Simulation summary

## Hg₂GeS₄ (I4̄2m, no. 121)
r²SCAN+rVV10 results
hole mass (in the ab plane): 0.92 m_e
hole mass (along c): 0.89 m_e

## Cd₂Na₄Si₃O₁₀ (C2/c, no. 15)
r²SCAN results
hole mass (at 4° from the normal to the ab plane): 2.4 m_e
hole mass (along b): 3.1 m_e
hole mass (at 4° from a): 16 m_e

## C₈H₁₆N₄O₅ (P2₁, no. 4)
r²SCAN+rVV10 results
hole mass (along b): 3.1 m_e
hole mass (along a): 5.4 m_e

## RaRhF5 (Immm)
r²SCAN results
hole mass (along a): 6.2 m_e
hole mass (along b): 14 m_e
hole mass (along c): 20 m_e

## Sr2P4O12·6H2O (P-1)
r²SCAN results
hole mass (at 14° from [1−10]): 6.5 m_e
hole mass (at 5° from c): 9.9 m_e
hole mass (at 22° from [110]): 29 m_e

## Li3SnSiO4(BO3) (P21/m)
r²SCAN results
hole mass (at 7° from the normal to the ab plane): 4.4 m_e
hole mass (at 7° from a): 12 m_e
hole mass (along b): 36 m_e

## PtSr₈Si₂O₁₄ (C2, no. 5)
r²SCAN results
hole mass (along b): 1.8 m_e

## C₆H₄Cl₃N (P2₁, no. 4)
r²SCAN+rVV10 results
hole mass (along b): 15 m_e